Task: estimate the PET-MAD-S 1.6 (machine-learned potential) result for ordered CuI0.5Br0.5 in P-4m2, #115.
Answer: mixing energy relative to CuI and CuBr in the F-43m structure 6.234 meV/atom

Q: What does PBE0 give for ordered CuI0.25Br0.75 in P-43m, #215 (remark: doubtful: it includes the strain energy of another functional's geometry)?
A: The mixing energy relative to CuI and CuBr in the F-43m structure is 3.885 meV/atom.